Computed values

| Formula | Symmetry | Case | Functional | Remark | Result |
|---|---|---|---|---|---|
| hydroxylated (0001) surface of hexagonal La2O3 with 10.0 OH groups per nm² | - | F atom (bonded to C; one of 6 alike) of intact adsorbed hexafluoroacetylacetone (enol), surface coverage 0.83 nm⁻² | r2SCAN ΔSCF on r2SCAN+rVV10 geometries | not checked against measurements; one of several forms of this termination; the surface is metastable, as it has a lower form; a bond of the surface opens; a little less sure, as it converged slowly | F 1s chemical shift relative to F bonded to C in gas-phase Hhfac, mean over 6 alike atoms -2.44 eV; final-state (screening) part of the F 1s shift (relative to F bonded to C in gaseous Hhfac, a mean over 6 such atoms) -0.87 eV |
| α-GaN | - | complex formed by a substitutional F impurity at the N site and a substitutional Cd impurity at the Ga site, charge +1, atom: F with 3 Ga at 2.12 to 2.18 Å and 1 Cd at 2.39 Å, part of the defect | r2SCAN ΔSCF | such values missed their lab check, which had only other elements | ΔEB(F 1s) relative to F_N (q = +2) -0.37 eV; initial-state F 1s binding-energy shift with respect to the F_N defect with charge +2 -0.45 eV; final-state contribution to the F 1s core-level shift relative to F on the N site in charge state +2 0.08 eV |
| bare RuAl(110) | - | F atom (bonded to Ta, and to Ru of the surface; one of 2 alike) of intact adsorbed TaF5, coverage 1.00 per nm² | RPBE ΔSCF on r2SCAN+rVV10 geometries | not checked against measurements | ΔEB(F 1s) + Φ(adsorbate-free surface), relative to the average over 5 F bonded to Ta in gaseous TaF5 -4.00 eV |
| clean monoclinic HfO2(001) slab | - | F atom (bonded to C, and to Hf of the surface; F-C 1.48 Å, F-surface Hf 2.35 Å) of intact adsorbed hexafluorobutadiene, surface coverage 0.95 nm⁻² | PBEsol ΔSCF on r2SCAN+rVV10 geometries | not checked against measurements; the surface is metastable, as it has a lower form; at best metastable, as a reacted form is lower; a bond of the surface opens | F 1s CLS (ref. F bonded to C in C4F6 gas, heavy-neighbour distance 1.31 Å) -2.38 eV |
| OH/H-terminated Ge(100)-(2×1) (one of each per dimer, all OH on the same side of the dimer row) | - | F atom (bonded to Ge of the surface; accepting an H bond from O) of reacted XeF2 (split into Xe (with no bond to the surface) and 2 × F (on Ge)), surface coverage 0.78 nm⁻² | HSE06 ΔSCF on r2SCAN+rVV10 geometries | not checked against measurements; other products may be lower | F 1s XPS chemical shift referenced to the F atom bonded to Xe in the free XeF2 molecule -2.33 eV |
| clean rutile TiO2(110) surface | - | F atom (bonded to 2 Ti of the surface) of reacted MoF6 (split into F4MoO (with O from the slab, on O and Ti) and 2 × F (on Ti)), surface coverage 0.87 nm⁻² | PBEsol ΔSCF on r2SCAN+rVV10 geometries | not checked against measurements; other products may be lower | F 1s XPS chemical shift referenced to the F atom bonded to Mo in the free MoF6 molecule -2.69 eV |
| adsorbate-free β-Si3N4(0001) | - | F atom (in F3Si; bonded to Si, and to Si of the surface) of reacted SiF4 (split into F3Si (on N and Si) and F (on Si)), surface coverage 0.67 nm⁻² | PBEsol ΔSCF on r2SCAN+rVV10 geometries | not checked against measurements; the surface is metastable, as it has a lower form; other products may be lower | F 1s XPS chemical shift referenced to the F atom bonded to Si in the free SiF4 molecule 0.09 eV |
| gaseous chlorine monofluoride (ClF) | - | F atom (bonded to Cl), free gas-phase molecule | all-electron r2SCAN ΔSCF on r2SCAN+rVV10 geometries | - | F 1s XPS chemical shift referenced to the F atom bonded to H in the free HF molecule 0.16 eV |
| 4H-SiC | - | complex formed by a substitutional F impurity at the C site and a substitutional Al impurity at the Si site, 4H polytype, charge +2, on the C site with 4 Si at 1.89 Å and the Si site with 4 C at 1.89 to 1.90 Å, atom: F with 2 Si at 1.89 to 2.35 Å and 1 Al at 2.02 Å, part of the defect | PBEsol ΔSCF on r2SCAN geometries | such values missed their lab check, which had only other elements | ΔEB(F 1s) relative to F_C (q = +1) 0.62 eV |
| Mo(110) with one threefold-site O atom per two top-layer Mo atoms (2×1 periodicity) | - | F atom (bonded to C, and to Mo of the surface) of intact adsorbed CF2, surface coverage 0.89 nm⁻² | r2SCAN ΔSCF on r2SCAN+rVV10 geometries | not checked against measurements | F 1s binding energy shift relative to F bonded to C in gas-phase CF2 (work function of the adsorbate-free surface added) -4.98 eV; F 1s BE shift, initial-state part (adsorbate-free surface WF added, reference: F bonded to C in gas-phase CF2) -0.97 eV; F 1s BE shift due to final-state effects, referenced to F bound to C in CF2 vapor (WF of the adsorbate-free surface added to the BE) -4.01 eV |
| tetragonal HfSiO4 | I41/amd | complex formed by a Hf vacancy and a substitutional F impurity at the O site, charge -1, atom: F with 1 Si at 1.62 Å and 1 Hf at 2.43 Å, part of the defect | PBEsol ΔSCF on r2SCAN geometries | such values missed their lab check, which had only other elements | ΔEB(F 1s) relative to F_O (q = +1) -1.69 eV |
| adsorbate-free β-Ga2O3(010) | - | F atom (in C5HF6O2; bonded to C; F-C 1.33 Å; one of 3 alike) of reacted hexafluoroacetylacetone (enol) (split into C5HF6O2 (on Ga and O) and H (on O)), surface coverage 0.73 nm⁻² | PBEsol ΔSCF on r2SCAN+rVV10 geometries | not checked against measurements; the surface is metastable, as it has a lower form; other products may be lower | F 1s chemical shift relative to F bonded to C in gas-phase Hhfac, mean over 3 alike atoms -0.37 eV |
| bare Cu2O(111) | - | F atom (bonded to 2 Cu of the surface) of reacted NF3 (split into NO (with O from the slab, with no bond to the surface) and 3 × F (on Cu)), coverage 0.81 per nm² | HSE06 ΔSCF on r2SCAN+rVV10 geometries | not checked against measurements; another termination may be more stable; the surface is metastable, as it has a lower form; includes a rearrangement of the slab; other products may be lower; less sure, as electrons probably drifted into a level that the hole pulls down | F 1s XPS chemical shift referenced to the F atom bonded to N in the free NF3 molecule -7.17 eV |
| alpha-quartz GeO2 | P3121 | complex formed by an O vacancy and a substitutional F impurity at the O site, charge +1, atom: F with 1 Ge at 1.74 Å, part of the defect | r2SCAN ΔSCF | such values missed their lab check, which had only other elements | ΔEB(F 1s) relative to F_O (q = +1) -1.93 eV; initial-state F 1s binding-energy shift with respect to the F_O defect with charge +1 -2.14 eV; final-state contribution to the F 1s core-level shift relative to F on the O site in charge state +1 0.21 eV |
| pristine Ta(110) | - | F atom (bonded to 2 Ta of the surface) of reacted NF3 (split into N (on Ta) and 3 × F (on Ta)), surface coverage 0.81 nm⁻² | PBEsol ΔSCF on r2SCAN+rVV10 geometries | not checked against measurements; other products may be lower | F 1s binding energy shift relative to F bonded to N in gas-phase NF3 (work function of the adsorbate-free surface added) -5.07 eV |
| cubic MgO | Fm-3m | complex formed by a substitutional F impurity at the O site and a substitutional Al impurity at the Mg site, charge 0, atom: F with 5 Mg at 1.81 to 2.36 Å, part of the defect | HSE06 ΔSCF on r2SCAN geometries | such values missed their lab check, which had only other elements | ΔEB(F 1s) relative to F_O (q = +1) -2.37 eV |
| low-cristobalite SiO2 (101) facet terminated by single silanols at 4.9/nm² | - | F atom (bonded to Si of the surface) of adsorbed atomic F, surface coverage 0.61 nm⁻² | HSE06 ΔSCF on r2SCAN+rVV10 geometries | not checked against measurements; at best metastable, as a reacted form is lower; a bond of the surface opens | F 1s XPS chemical shift referenced to the F atom bonded to H in the free HF molecule -2.05 eV |
| cubic Y2O3 | Ia-3 | complex formed by a substitutional F impurity at the O site and a substitutional Al impurity at the Y site, charge +1, on the Y site with 6 O at 2.25 to 2.33 Å, atom: F with 3 Y at 2.25 to 2.31 Å, 3 O at 2.77 to 2.86 Å and 1 Al at 2.91 Å, part of the defect | PBEsol ΔSCF on r2SCAN geometries | such values missed their lab check, which had only other elements | ΔEB(F 1s) relative to F_O (q = +1) -0.45 eV |
| O(2×2)/Ru(0001) surface with hcp-site O at 1/4 ML coverage | - | F atom (in C4F5; bonded to C, and to Ru of the surface) of reacted hexafluorobutadiene (split into F (on Ru) and C4F5 (on O and Ru)), surface coverage 0.99 nm⁻² | RPBE ΔSCF on r2SCAN+rVV10 geometries | not checked against measurements; other products may be lower | EB(F 1s) plus adsorbate-free surface work function, minus EB of F bonded to C in gaseous C4F6 (F–C 1.31 Å) -4.20 eV |
| α-SnO | P4/nmm | F on O's site next to interstitial H, charge +2, atom: F with 4 Sn at 2.26 to 2.48 Å and 4 O at 2.51 to 2.72 Å, part of the defect | PBEsol ΔSCF on r2SCAN geometries | such values missed their lab check, which had only other elements | ΔEB(F 1s) relative to F_O (q = +1) -0.09 eV |
| pristine Cu(100) | - | F atom (bonded to 2 Cu of the surface; one of 2 alike) of reacted XeF2 (split into Xe (on Cu) and 2 × F (on Cu)), surface coverage 0.99 nm⁻² | RPBE ΔSCF on r2SCAN+rVV10 geometries | not checked against measurements; other products may be lower | F 1s binding energy shift relative to F bonded to Xe in gas-phase XeF2 (work function of the adsorbate-free surface added) -4.04 eV |
| amorphous InGaZnO4 with 6.9 OH groups/nm² | - | F atom (bonded to In of the surface; F-surface In 2.09 Å) of reacted ClF3 (split into ClF2O (with O from the slab, on In) and F (on In)), surface coverage 0.86 nm⁻² | PBEsol ΔSCF on r2SCAN+rVV10 geometries | not checked against measurements; one small patch, and a learned potential made the glass; the surface is metastable, as it has a lower form; other products may be lower | ΔBE F 1s vs. gaseous ClF3 reference averaged over 3 F atoms bonded to Cl -5.41 eV |
| H/Si0.5Ge0.5(100)-(2×1) with two H per dimer, one on each atom | - | F atom (in C4F6; bonded to C; F-C 1.34 Å; one of 3 alike) of reacted hexafluorobutadiene (inserted into a surface Ge-Si bond), surface coverage 0.82 nm⁻² | HSE06 ΔSCF on r2SCAN+rVV10 geometries | not checked against measurements; one random arrangement of the alloy; other products may be lower | core-level F 1s binding-energy shift (relative to F bonded to C in gaseous C4F6, a weighted mean over 6 such atoms) -2.15 eV |
| pristine Al(111) | - | F atom (bonded to Al of the surface; one of 2 alike) of reacted MoF6 (split into F4Mo (on Al) and 2 × F (on Al)), surface coverage 0.91 nm⁻² | PBEsol ΔSCF on r2SCAN+rVV10 geometries | not checked against measurements; other products may be lower | F 1s binding energy shift relative to F bonded to Mo in gas-phase MoF6 (work function of the adsorbate-free surface added) -5.22 eV |